First-principles data

compound; symmetry; case; functional; QE at 980 nm [%]; bandwidth-efficiency product [GHz]
YInSe3; Pnma; wavelength: 980, thickness: 1500, diameter: 20, bias: 2, gap: HSE06, bands: hse06; a photodiode's simulation (drift-diffusion, with HSE06's gap and carriers and r²SCAN+rVV10's spectrum); 0.00; 0.00